Calculated properties

According to r²SCAN+rVV10 shifted to the HSE06 gap, K5BaNbP4 (Cc) has a theoretical onset above band gap of 0.15 eV, an onset of direct absorption at 10 per μm of 2.28 eV, a direct absorption at 589 nm of 5.0 per μm and an efficiency of an ideal solar cell 0.5 μm thick by direct absorption of 21.4 %.

At the r²SCAN shifted to the HSE06 gap level, BaSr2Np3N8 (R3m) shows a theoretical onset above band gap of 0.22 eV, an onset of direct absorption at 10 per μm of 2.61 eV, a direct absorption at 589 nm of 0.84 per μm and an efficiency of an ideal solar cell 0.5 μm thick by direct absorption of 18.3 %.

At the r²SCAN shifted to the HSE06 gap level, the potassium yttrium copper sulfide KY2CuS4 (Cmcm) shows a theoretical onset above band gap of 0.39 eV, an onset of direct absorption at 10 per μm of 3.72 eV, a direct absorption at 589 nm of 0.00 per μm and an efficiency of an ideal solar cell 0.5 μm thick by direct absorption of 9.6 %.

At the r²SCAN+rVV10 shifted to the HSE06 gap level, Y2Sc4Se9 (P-3c1) shows a theoretical onset above band gap of 0.18 eV, an onset of direct absorption at 10 per μm of 2.78 eV, a direct absorption at 589 nm of 0.00 per μm and an efficiency of an ideal solar cell 0.5 μm thick by direct absorption of 12.4 %.

At the r²SCAN+rVV10 shifted to the HSE06 gap level, the cesium bismuth selenide CsBi3Se5 (Pnma) shows a theoretical onset above band gap of 0.16 eV, an onset of direct absorption at 10 per μm of 2.23 eV, a direct absorption at 589 nm of 6.8 per μm and an efficiency of an ideal solar cell 0.5 μm thick by direct absorption of 25.9 %.

At the r²SCAN+rVV10 shifted to the HSE06 gap level, BiAgTeSe (P63mc) shows a theoretical onset above band gap of 0.01 eV, an onset of direct absorption at 10 per μm of 1.52 eV, a direct absorption at 589 nm of 44 per μm and an efficiency of an ideal solar cell 0.5 μm thick by direct absorption of 32.5 %.

At the r²SCAN+rVV10 shifted to the HSE06 gap level, CuKCs4O2S (P4/mmm) shows a theoretical onset above band gap of 0.63 eV, an onset of direct absorption at 10 per μm of 3.86 eV, a direct absorption at 589 nm of 0.00 per μm and an efficiency of an ideal solar cell 0.5 μm thick by direct absorption of 2.9 %.

At the r²SCAN+rVV10 shifted to the HSE06 gap level, Mg2CdSb2 (P3m1) shows a theoretical onset above band gap of 1.20 eV, an onset of direct absorption at 10 per μm of 1.57 eV, a direct absorption at 589 nm of 22 per μm and an efficiency of an ideal solar cell 0.5 μm thick by direct absorption of 0.3 %.

At the r²SCAN shifted to the HSE06 gap level, IrSiS (P21/c) shows a theoretical onset above band gap of 0.13 eV, an onset of direct absorption at 10 per μm of 2.45 eV, a direct absorption at 589 nm of 6.6 per μm and an efficiency of an ideal solar cell 0.5 μm thick by direct absorption of 21.9 %.

According to r²SCAN shifted to the HSE06 gap, the copper zinc gold oxide CuZnAuO4 (Imma) has a theoretical onset above band gap of 0.50 eV, an onset of direct absorption at 10 per μm of 2.12 eV, a direct absorption at 589 nm of 9.0 per μm and an efficiency of an ideal solar cell 0.5 μm thick by direct absorption of 16.8 %.

According to r²SCAN shifted to the HSE06 gap, Bi2LaO4Br (P4/mmm) has a theoretical onset above band gap of 1.04 eV, an onset of direct absorption at 10 per μm of 4.12 eV, a direct absorption at 589 nm of 0.00 per μm and an efficiency of an ideal solar cell 0.5 μm thick by direct absorption of 2.7 %.

According to r²SCAN+U shifted to the HSE06 gap, Ba2AcMoO6 (P21/c) has a theoretical onset above band gap of 0.58 eV, an onset of direct absorption at 10 per μm of 1.99 eV, a direct absorption at 589 nm of 5.7 per μm and an efficiency of an ideal solar cell 0.5 μm thick by direct absorption of 9.1 %.

At the r²SCAN shifted to the HSE06 gap level, ordered Cs1.5K0.5RuO4 (P-3m1) shows a theoretical onset above band gap of 0.01 eV, an onset of direct absorption at 10 per μm of 3.55 eV, a direct absorption at 589 nm of 0.00 per μm and an efficiency of an ideal solar cell 0.5 μm thick by direct absorption of 5.6 %.

According to r²SCAN+rVV10 shifted to the HSE06 gap, NbKCs2Po4 (I-42m) has a theoretical onset above band gap of 0.02 eV, an onset of direct absorption at 10 per μm of 2.03 eV, a direct absorption at 589 nm of 12 per μm and an efficiency of an ideal solar cell 0.5 μm thick by direct absorption of 30.7 %.

At the r²SCAN shifted to the HSE06 gap level, TlHgRu2O8 (C2/m) shows a theoretical onset above band gap of 0.17 eV, an onset of direct absorption at 10 per μm of 0.60 eV, a direct absorption at 589 nm of 19 per μm and an efficiency of an ideal solar cell 0.5 μm thick by direct absorption of 7.8 %.

According to r²SCAN+rVV10 shifted to the HSE06 gap, the rubidium scandium neptunium selenide Rb2Sc2NpSe6 (C2/m) has a theoretical onset above band gap of 0.30 eV, an onset of direct absorption at 10 per μm of 3.09 eV, a direct absorption at 589 nm of 0.00 per μm and an efficiency of an ideal solar cell 0.5 μm thick by direct absorption of 10.4 %.

At the r²SCAN shifted to the HSE06 gap level, the magnesium tantalum nitride MgTa2N4 (Cmcm) shows a theoretical onset above band gap of 0.86 eV, an onset of direct absorption at 10 per μm of 2.41 eV, a direct absorption at 589 nm of 0.58 per μm and an efficiency of an ideal solar cell 0.5 μm thick by direct absorption of 10.8 %.

According to r²SCAN+rVV10 shifted to the HSE06 gap, the sodium mercury telluride Na2HgTe2 (Ibam) has a theoretical onset above band gap of 0.55 eV, an onset of direct absorption at 10 per μm of 2.17 eV, a direct absorption at 589 nm of 8.1 per μm and an efficiency of an ideal solar cell 0.5 μm thick by direct absorption of 17.6 %.

At the r²SCAN shifted to the HSE06 gap level, the strontium gallium iridium oxide Sr2GaIrO6 (P21/c) shows a theoretical onset above band gap of 0.13 eV, an onset of direct absorption at 10 per μm of 1.58 eV, a direct absorption at 589 nm of 30 per μm and an efficiency of an ideal solar cell 0.5 μm thick by direct absorption of 27.6 %.

According to r²SCAN+rVV10 shifted to the HSE06 gap, the mercury osmium chloride HgOsCl6 (C2/c) has a theoretical onset above band gap of 0.04 eV, an onset of direct absorption at 10 per μm of 2.52 eV, a direct absorption at 589 nm of 0.92 per μm and an efficiency of an ideal solar cell 0.5 μm thick by direct absorption of 18.4 %.

At the r²SCAN shifted to the HSE06 gap level, CuDy3SiSe7 (P63) (remark: 4f levels left out) shows a theoretical onset above band gap of 0.47 eV, an onset of direct absorption at 10 per μm of 3.33 eV, a direct absorption at 589 nm of 0.00 per μm and an efficiency of an ideal solar cell 0.5 μm thick by direct absorption of 5.6 %.

According to r²SCAN shifted to the HSE06 gap, Bi2O3 (P1) has a theoretical onset above band gap of 0.04 eV, an onset of direct absorption at 10 per μm of 3.27 eV, a direct absorption at 589 nm of 0.00 per μm and an efficiency of an ideal solar cell 0.5 μm thick by direct absorption of 8.7 %.

At the r²SCAN+U shifted to the HSE06 gap level, the magnesium vanadium oxide MgV5O10 (P1) shows a theoretical onset above band gap of 0.24 eV, an onset of direct absorption at 10 per μm of 1.56 eV, a direct absorption at 589 nm of 29 per μm and an efficiency of an ideal solar cell 0.5 μm thick by direct absorption of 25.4 %.

According to r²SCAN shifted to the HSE06 gap, the sodium copper thorium selenide Na2Cu2ThSe4 (C2/m) has a theoretical onset above band gap of 0.64 eV, an onset of direct absorption at 10 per μm of 3.00 eV, a direct absorption at 589 nm of 0.75 per μm and an efficiency of an ideal solar cell 0.5 μm thick by direct absorption of 15.0 %.

According to r²SCAN+rVV10 shifted to the HSE06 gap, the calcium tin selenide CaSnSe2 (R-3m) has a theoretical onset above band gap of 0.50 eV, an onset of direct absorption at 10 per μm of 2.66 eV, a direct absorption at 589 nm of 1.6 per μm and an efficiency of an ideal solar cell 0.5 μm thick by direct absorption of 20.9 %.

According to r²SCAN+U shifted to the HSE06 gap, Sr2MnPdO6 (R-3m) has a theoretical onset above band gap of 0.05 eV, an onset of direct absorption at 10 per μm of 2.34 eV, a direct absorption at 589 nm of 3.6 per μm and an efficiency of an ideal solar cell 0.5 μm thick by direct absorption of 21.1 %.

At the r²SCAN shifted to the HSE06 gap level, MgThAsN (R-3m) shows a theoretical onset above band gap of 0.16 eV, an onset of direct absorption at 10 per μm of 3.39 eV, a direct absorption at 589 nm of 0.00 per μm and an efficiency of an ideal solar cell 0.5 μm thick by direct absorption of 14.1 %.

At the r²SCAN+rVV10 shifted to the HSE06 gap level, Tl3O2H (C2/m) shows a theoretical onset above band gap of 0.28 eV, an onset of direct absorption at 10 per μm of 2.12 eV, a direct absorption at 589 nm of 9.9 per μm and an efficiency of an ideal solar cell 0.5 μm thick by direct absorption of 24.4 %.

At the r²SCAN+rVV10 shifted to the HSE06 gap level, the lanthanum indium selenide LaInSe2 (Amm2) shows a theoretical onset above band gap of 0.47 eV, an onset of direct absorption at 10 per μm of 1.28 eV, a direct absorption at 589 nm of 50 per μm and an efficiency of an ideal solar cell 0.5 μm thick by direct absorption of 4.4 %.

According to r²SCAN+rVV10 shifted to the HSE06 gap, NaSrSb (P-62m) has a theoretical onset above band gap of 0.33 eV, an onset of direct absorption at 10 per μm of 2.39 eV, a direct absorption at 589 nm of 4.4 per μm and an efficiency of an ideal solar cell 0.5 μm thick by direct absorption of 25.1 %.

At the r²SCAN shifted to the HSE06 gap level, the gold ruthenium fluoride AuRuF6 (R-3) shows a theoretical onset above band gap of 0.09 eV, an onset of direct absorption at 10 per μm of 1.09 eV, a direct absorption at 589 nm of 0.95 per μm and an efficiency of an ideal solar cell 0.5 μm thick by direct absorption of 26.1 %.

At the r²SCAN shifted to the HSE06 gap level, Ag2BaSiSeS3 (Cm) shows a theoretical onset above band gap of 1.22 eV, an onset of direct absorption at 10 per μm of 3.52 eV, a direct absorption at 589 nm of 0.00 per μm and an efficiency of an ideal solar cell 0.5 μm thick by direct absorption of 2.6 %.